DFT results

| crystal | symmetry | method | refractive index at long wavelengths | electronic permittivity | refractive index at 589 nm | birefringence at long wavelengths | birefringence at 589 nm | Abbe number |
|---|---|---|---|---|---|---|---|---|
| Co₂MgO₈V₂ | Pm, monoclinic | r2SCAN+U shifted to the HSE06 gap | 2.10 | 4.41 | 2.18 | 0.071 | 0.085 | 19 |
| KMnS₃Sc | Cmcm, orthorhombic | r2SCAN shifted to the HSE06 gap | 2.29 | 5.23 | 2.45 | 0.258 | 0.377 | 8.5 |
| CdCl₂F₂Rb₂ | I4/mmm, tetragonal | r2SCAN+rVV10 shifted to the HSE06 gap | 1.61 | 2.60 | 1.63 | 0.054 | 0.059 | 53 |
| LaTc3O12 | R3c | r2SCAN shifted to the HSE06 gap | 1.90 | 3.60 | 1.96 | 0.029 | 0.032 | 21 |